Simulation summary

formula & case & theory & remark & isotropic hyperfine coupling constant of ¹⁸¹Ta [MHz] \\
\hline
zinc-blende SiGe & tantalum substitutional on silicon, an ordered alloy, charge -1, spin 1, about Td symmetry, nucleus: Ta with 4 Ge at 2.52 Å, part of the defect and with the most spin & PBEsol on HSE06 geometries & transition-metal guests' couplings missed their lab check; much of the isotropic part may be the PAW potential's error; the PAW potential made test molecules' isotropic parts too large; the orbital term is left out, and may be large; the isotropic part lacks core polarization & -28.8 \\